HSE06 on r2SCAN geometries predicts that an O atom (bonded to 3 In and 2 Zn; 2.32 Å from the defect) at an O vacancy (charge 0; the missing O was bonded to 2 In, 1 Ga and 1 Zn; nearest metals In at 1.7 Å, Ga at 1.8 Å, Zn at 2.2 Å, In at 2.4 Å and In at 3.4 Å) in a-In–Ga–Zn–O with cation ratio In:Ga:Zn = 3:2:1 (remark: such values missed their lab check; a learned potential made the glass; the sign means little, as η is near 1) has a quadrupole coupling C_Q of ¹⁷O of -1.82 MHz.
r2SCAN+rVV10 predicts that a single HF molecule on ideal (defect-free) free-standing 2D InSe monolayer (remark: bonds of the sheet break open; the molecule splits and forms again on the way) has a zero-point correction to the energy relative to the free gas (at the transition state for passing through) of -0.029 eV.
r2SCAN+rVV10 predicts that the etch step (*N)2(*NH)Si(CH3) + H2O(g) → (*N)2(*NH)Si(OH) + CH4(g) (H2O replacing CH3) on β-phase Si₃N₄ (0001) surface functionalized with NH₂ at 6.0 groups/nm² and NH at 6.0 groups/nm² (computational cell spanning 1.50 nm² in the surface plane) has a length of the new Si-O bond in the product of 1.64 Å.
r2SCAN meta-GGA predicts that CoSi2 (Fm-3m) (fluorite-type structure, in shear on (111) along [1-10], other stresses relaxed) (remark: past the first instability in r2SCAN) has a stiffness of the softest long-wavelength acoustic wave (at 14% shear strain) of 21.4 GPa, a stiffness of the softest long-wavelength acoustic wave (at 21% shear strain) of 43.0 GPa and a stiffness of the softest long-wavelength acoustic wave (at 35% shear strain) of 19.3 GPa.
r2SCAN meta-GGA predicts that HfC (#225) ([100] tensile deformation with full transverse and shear relaxation) (remark: past the first instability in r2SCAN) has a transverse strain (perpendicular to the load and to [010], at 25% tensile strain) of -2.6 %.
r2SCAN meta-GGA predicts that Zn at the Σ7 (111) twist grain boundary in fcc Cu (one solute atom per 1.16 nm²) (remark: not checked against measurements) has a free-surface segregation energy from a substitutional site in bulk Cu (negative if bound) (solute at its most stable site on either fracture surface) of -0.25 eV.
ωB97X-D3(BJ) gives the TS of the ligand exchange TiF₄(g) + TiCl₄(g) → TiClF₃(g) + TiCl₃F(g) (step 1 of the 2-step singlet mechanism) a Ti-F distance (bond that the reaction breaks) of 1.77 Å, a Ti-F Mayer bond order (bond that the reaction breaks) of 0.85, a Ti-Cl distance (bond that the reaction breaks) of 2.20 Å, a Ti-Cl Mayer bond order (bond that the reaction breaks) of 1.03, a Ti-Cl distance (bond that the reaction forms) of 3.03 Å and a Ti-Cl Mayer bond order (bond that the reaction forms) of 0.15.
r2SCAN meta-GGA gives an In atom (with a share of the trapped electrons; neighbours O at 2.12, 2.17, 2.25 and 2.30 Å; nearest metal In at 2.85 Å; 4.11 Å from the defect) at interstitial H (charge -1; as a hydroxyl; nearest metals Zn at 2.5 Å, In at 2.5 Å, Zn at 2.6 Å, In at 2.7 Å and Zn at 2.7 Å) in amorphous In-Zn oxide (In:Zn = 1:3) (remark: such values missed their lab check, which had only other elements; a learned potential made the glass; it may ionize in a larger cell; metals trap two of the electrons, and in HSE06 such forms are almost never as stable as charge +1; the sign means little, as η is near 1) a quadrupole coupling C_Q of ¹¹⁵In of 242 MHz and a field-gradient asymmetry η of 0.88.
r2SCAN-D4/SMD//B3LYP-D4 predicts that the aqueous cleavage of the Si-Ge bond of SiH2-Ge on an edge of a ten-atom cage cut from silicon and capped with H, as on a (100) face, with Si elsewhere (a cluster model of SiGe) by water (3 further explicit waters, in pure water, direct path with no adduct) (remark: this method missed its lab check) has a Gibbs energy of the reactant complex relative to the separated reactants (25 °C) of 19.3 kJ/mol, a Gibbs energy of the first transition state relative to the separated reactants (Si-O forms, Si-Ge breaks and 2 H transfers, 25 °C) of 91.1 kJ/mol, a Gibbs energy of the intermediate relative to the separated reactants (with the bond broken and a new group on the center, 25 °C) of 78.6 kJ/mol, a Gibbs energy of the second transition state relative to the separated reactants (2 H transfers, 25 °C) of 76.0 kJ/mol and a Gibbs energy of the product complex relative to the separated reactants (25 °C) of -8.0 kJ/mol.
ωB97M-V//r2SCAN+rVV10 predicts that the reaction Zn(OH)* + Cl* → Zn vacancy + ZnCl(OH)(g) at a top Zn atom (originally bonded to 4 Cl) on δ-ZnCl₂ (100) slab (simulation cell with a 1.82 nm² cross-section parallel to the surface) (remark: not checked against measurements) has a desorption energy of the etch product of 3.10 eV.
r2SCAN+rVV10 predicts that Al- and Ta-codoped o-ZrO₂ (Pca2₁), Al at 6.25% and Ta at 6.25% of the cation sublattice (uniform cation-plane-crossing switching path through Pbcm (oxygen crosses), (001) film, ε_biax = 0%, one quasirandom Zr₂₈Al₂Ta₂O₆₄ cell) (remark: not checked against measurements) has a switching barrier of 134.1 meV per formula unit, an energy of the reversed state relative to the start, with the dopants left in place of 2.4 meV per formula unit and a spontaneous polarization (half the charge switched along c) of 75.0 μC/cm².
r2SCAN+rVV10//rev-vdW-DF2 gives the reaction Ir(cod)(Cp)* + O* → Ir(cyclo[CCH2CH2CHCHCH2CH2CH])(Cp)* + OH* on Ir(211) precovered with 7.7 O per nm² (1.82 nm² cell, cod: 1,5-cyclooctadiene) (remark: the same calculation in rev-vdW-DF2 missed its lab check on clean surfaces' barriers; the clean surface was searched harder than the layer; it binds differently on the clean surface; the clean surface's cell may differ in width) an energy of the transition state less that on the clean surface, both relative to the gas of 1.94 eV.
r2SCAN molecular dynamics gives one impact of a neutral 25 eV Kr atom on non-crystalline SiO₂ with F, in reconstructed form (at normal incidence onto a 0 K slab, aimed 0.1 Å from the highest Si, flight line 0.89 Å from F (height 0.8 Å above the top) and 0.10 Å from Si (depth 0.4 Å below the top)) (remark: not checked against measurements; one trajectory, not a mean; a learned potential made the glass) an exit angle of the reflected Kr (from the normal) of 36 degrees and a scattering angle of the reflected Kr (from its incident direction) of 144 degrees.
r2SCAN+rVV10 gives Mg-Hf co-doped wurtzite AlN with 16.7% Mg and 16.7% Hf on the cation sites (-1% biaxially strained (0001) film, disorder represented by a single Al₃₂Mg₈Hf₈N₄₈ SQS, concerted polarization flip through the flat-layered hexagonal structure) a mean travel of the anions relative to the cations of 1.164 Å and an effective charge of an anion over its travel of -2.97 e.
transition-state theory on CCSD(T)//PBE0-D3(BJ) with Lindemann falloff predicts that the gas-phase reaction Al(CH3)Br2 → AlBr + CH3Br (remark: the same calculation in ωB97M-V missed its lab check on main-group rates) has a log10 of the rate constant in s⁻¹ (300 °C, in 100 Pa of N2) of -24.6.
rev-vdW-DF2 gives the band of the Al-O stretch of O bonded to three Al and Hf (mixed with the Al-O stretch of OH bonded to Al; one mode per cell) at the reacting site after the step O-H* + HfCl4 → O-HfCl3* + HCl on α-Al₂O₃(11̄02) (hydroxylated, terminal OH: 4.1 nm⁻², bridging OH: 4.1 nm⁻²) (cell covering 1.2 square nanometres) (remark: such values missed their lab check in r2SCAN+rVV10; the product may have lower forms; less sure, as it couples to atoms that were held) a harmonic wavenumber of 627 cm-1.
harmonic transition-state theory on RPBE//rev-vdW-DF2 gives HCOOH* dissociation to COOH* and H* on Rh(111) with 1.9 preadsorbed methylcyclopentadienyl groups per nm² (1.57 nm² of surface per periodic cell) (remark: any barrier to entering the layer is left out) a log10 of the reaction probability per collision from the gas (300 °C, if the layer doesn't block it) of -8.9.
r2SCAN meta-GGA predicts that an In atom (bonded to 5 O; 3.56 Å from the defect) at an O vacancy (charge 0; the missing O was bonded to 4 Zn; nearest metals Zn at 1.6 Å, Zn at 1.9 Å, Zn at 1.9 Å, Zn at 3.0 Å and In at 3.6 Å) in a-In–Ga–Zn–O with cation ratio In:Ga:Zn = 1:1:4 (remark: not checked against measurements; a learned potential made the glass; with the core hole its sign may differ) has an initial-state In 1s binding-energy shift (relative to its element's mean in the defect-free film) of -0.06 eV and an initial-state In 1s binding-energy shift (relative to the same atom without the defect) of -0.12 eV.
harmonic transition-state theory on optB88-vdW//rev-vdW-DF2 predicts that splitting of chemisorbed AlHI₂ into adsorbed AlI₂ and a hydrogen adatom on Al-terminated Ni₂Al₃(101̄1) (remark: the same calculation in rev-vdW-DF2 missed its lab check on barriers) has a log10 of the forward rate constant in s⁻¹ (200 °C) of 7.2, a log10 of the forward rate constant in s⁻¹ (300 °C) of 8.1, a log10 of the forward rate constant in s⁻¹ (400 °C) of 8.8, a log10 of the backward rate constant in s⁻¹ (300 °C, per site at unit coverages) of 9.6 and a log10 of the reaction probability per collision from the gas (300 °C) of 0.0.
HSE06 ΔSCF on r2SCAN+rVV10 geometries gives a C atom (bonded to 3 H and Si; one of 6 alike) of intact adsorbed SiMe3(NHSiMe3) on bare Si0.5Ge0.5(100), with buckled dimers (p(2×2)) (coverage 0.82 per nm²) (remark: not checked against measurements; one random arrangement of the alloy) a core-level C 1s binding-energy shift (relative to C bonded to 3 H and Si in gaseous SiMe3(NHSiMe3)) of 0.11 eV.
HSE06 on r2SCAN geometries gives a Zn atom (bonded to 5 O at 2.01 to 2.44 Å) in a-In–Ga–Zn–O with cation ratio In:Ga:Zn = 10:1:1 (pristine structure from quench run 6) (remark: such values missed their lab check; a learned potential made the glass) a quadrupole coupling C_Q of ⁶⁷Zn of -16.7 MHz.
r2SCAN meta-GGA predicts that an O vacancy near the interface of Al2O3 on In-terminated InAs(001) (0.2 Å into the InAs from interface 2, the lower cation-terminated (001) face of InAs against Al2O3, at a site bonded to 1 Al + 2 In, Fermi level at the VBM of InAs, against O2 molecules) (remark: one site in one model; not checked against measurements) has a formation energy (charge 0) of 3.18 eV.
r2SCAN meta-GGA predicts that Y-site Al (AlY) in C-type Y₂O₃ (charge +2, C2 symmetry, local vibrational mode: the 2nd highest of 2, mainly a stretch of O-Al) (remark: its lab check passed, but had no case like this; may lie within the host's longitudinal optical band) has a harmonic wavenumber of 648 cm-1 and a harmonic wavenumber (¹⁸O in place of ¹⁶O at an O 1.82 Å from the defect's Al) of 631 cm-1.
LAK on r2SCAN geometries gives an O atom (bonded to 4 Ga; 3.95 Å from the defect) at an O vacancy (charge 0; the missing O was bonded to 4 Ga; nearest metals Ga at 1.2 Å, Ga at 1.7 Å, Ga at 2.2 Å, Ga at 2.5 Å and Ga at 3.5 Å) in amorphous form of Ga₂O₃ (remark: such values missed their lab check; a learned potential made the glass) a quadrupole coupling C_Q of ¹⁷O of 2.84 MHz.